## ZrNbMn₂Ge₂ (P4mm, #99)
PET-OMat-S (machine-learned potential) results
c44: 80.74 GPa
ν (Hill average): 0.261
isotropic aggregate VP: 5.747 km s⁻¹
polycrystalline shear wave velocity: 3.268 km s⁻¹
Debye characteristic temperature from elastic data: 431.4 K

## ErCu2As2 (P-3m1)
MACE-MPA-0 (machine-learned potential) results
E_form: -0.62 eV/atom

## NiAs-type chromium(II) sulfide, fixed TiS cell
MS-PBEl results
DOS within ~0.2 eV of EF: 0.655 states/eV per atom
mean Fermi velocity ⟨vF⟩: 3.747 10⁵ m/s
spin polarization around the Fermi energy: -2.52 %
largest single-site spin moment (m_max): 3.293 μ_B
observed: unstrained CrS (monoclinic, C2/c): ordered moment 3.4 μB (for Cr, neutron diffraction)

## post-aragonite calcium carbonate, under 4 GPa
DD-RSH-CAM results
calculated E_gap: 8.69 eV

## ordered Mg₀.₅Hg₀.₂₅Zn₀.₂₅Te (P3m1, #156)
DFT-PBEsol results
directional harmonic mean hole mass ⟨1/mh*⟩⁻¹: 0.179 m_e
median of the optical transition energies: 4.036 eV

## ZrIr7 (Fm-3m), +1% uniaxial strain along [110]
DFT-r2SCAN results
DOS within ~0.2 eV of EF: 0.706 states/eV per atom
E(ε) − E(0): 2.304 meV atom⁻¹
stress along the uniaxial loading direction (positive for tension): 4.931 GPa

## PbGeSi3 (Imm2)
DFT-PBEsol results
E_form: 0.23 eV/atom

## Ru₃Co₂NiAl₂ (P4/mmm, #123)
DFT-r2SCAN results
magnetic moment: 0.95 Bohr magnetons per atom

## LuNbCo₄ (F-43m, #216)
DFT-r2SCAN results
calculated E_gap: 0.00 eV

## γ-Cu₃Sn, under 12 GPa
DFT-r2SCAN results
DOS within ~0.2 eV of EF: 0.188 states/eV per atom
mean Fermi velocity ⟨vF⟩: 13.45 10⁵ m/s

## Fe3Co3Pd2 (P4mm), at 12 GPa
DFT-PBEsol results
DOS within ~0.2 eV of EF: 0.693 states/eV per atom
spin polarization around the Fermi energy: -53.56 %
largest single-site spin moment (m_max): 2.779 μ_B

## AgS₂TaO₇ (Cmcm, #63)
r2SCAN0 results
calculated minimum direct energy gap: 4.562 eV